crystal	space group	functional	result
Ti<sub>2</sub>Ni<sub>9</sub>Zn	P4/mmm	DFT (r2SCAN)	titanium site moment -0.09 μB
Hf<sub>2</sub>NbC<sub>2</sub>	C2/c	DFT (r2SCAN)	elastic constant C<sub>44</sub> 128 GPa; elastic constant C<sub>55</sub> 174 GPa; elastic constant C<sub>66</sub> 107 GPa; elastic constant C<sub>15</sub> -24.2 GPa; elastic constant C<sub>25</sub> 2.5 GPa; elastic constant C<sub>35</sub> -0.6 GPa
La6Mg5Ag	Cmmm	DFT (r2SCAN)	mean Bader basin volume V<sub>Bader</sub> of La 31.7 Å3; mean Bader basin volume V<sub>Bader</sub> of Mg 29.0 Å3; mean Bader basin volume V<sub>Bader</sub> of Ag 35.1 Å3
BaTiS<sub>3</sub>	Pnma	DFT (r2SCAN)	hull distance 54 meV/atom; atomisation energy per atom 5.01 eV/atom; ρ<sub>calc</sub> 4.17 g/cm^3
CsSrCo<sub>2</sub>Br<sub>8</sub>	P-1	r2SCAN+U+rVV10 shifted to the HSE06 gap	refractive index n for 589 nm light polarised at 36° to the c axis 1.53; refractive index at 589 nm in a direction 49° from the a axis 1.78; real part of the refractive index at 589 nm with the electric field 15° off the b axis 1.97
V(OH)<sub>3</sub>	P-1	r2SCAN+U	minimum oxygen–hydrogen bond distance d<sub>min</sub> 0.98 Å; minimum vanadium–oxygen bond distance d<sub>min</sub> 1.99 Å
CsDyS2	R-3m	r2SCAN+rVV10	5p orbital population per Cs atom (occupied states) 5.9; DOS-weighted average of E − E<sub>VBM</sub> over occupied Cs 5p states -8.01 eV; 5d orbital population per Dy atom (occupied states) 1.8; 3p orbital population per S atom (occupied states) 4.9; DOS-weighted average of E − E<sub>VBM</sub> over occupied S 3p states -1.40 eV
FrPdTe	C2/m	r2SCAN+rVV10	L* (CIELAB colour) 49; CIELAB a* (+ red, − green) 11; CIE b* -9; CIELAB chroma C* 14
Cs5Pb2S4	C2/m	r2SCAN+rVV10	electric field gradient V<sub>zz</sub> at Pb 37.9 ×10²¹ V/m²; EFG asymmetry parameter η at the Pb site 0.34
CsFe<sub>2</sub>SnBr<sub>8</sub>	P1	r2SCAN+U+rVV10	hull distance 101 meV/atom; ρ<sub>calc</sub> 4.18 g/cm^3; E<sub>form</sub> (SOC) -0.964 eV/atom
Cs<sub>2</sub>CaZnAs<sub>2</sub>	Ibam	r2SCAN+rVV10	CBM effective mass 0.52 m₀
ScCoIrIn	F-43m	DFT (r2SCAN)	shear modulus of elasticity 67.1 GPa; Young modulus 174 GPa; Poisson ratio 0.30; ρ<sub>calc</sub> 10.6 g/cm^3; inverse volume compressibility 145 GPa; elastic anisotropy (universal index) 0.76